Simulation summary

PET-OMat-S (machine-learned potential) gives SrAg₂GaSi (I4mm) a formation energy of -0.3 eV per atom.
HSE06 gives an atomically thin sheet of MnPdTe₂ (R3m) (1-layer) (remark: doubtful: it includes the strain energy of another functional's geometry) a formation energy of -0.4 eV per atom.
HSE06 gives La₂AlSi (P2₁/m) (remark: doubtful: it includes the strain energy of another functional's geometry) a formation energy of -0.7 eV per atom.
r²SCAN gives TiS2 (P63mc) (remark: doubtful: it includes the strain energy of another functional's geometry) a formation energy of -1.5 eV per atom. Measurements on TiS2 (α, P-3m1) find a formation enthalpy of -97.3 kcal/mol (298 K).